compound & system & functional & remark & zero-point correction to the energy of the molecule beside the bond before it reacts (relative to the free gas and the empty glass) [eV] \\
\hline
amorphous GeS2 & reaction Ge-S + H2 → Ge-H + H-S of one molecule with one Ge-S bond, at one 2.25 Å bond picked for a low transition state, with the attacked Ge bonded to 4 S, and the leaving S to 2 Ge at an angle of 104° to the bond & r2SCAN+rVV10 & a learned potential made the glass; other bonds change too; the molecule is no longer intact at the start; includes a lasting rearrangement of the glass & 0.02 \\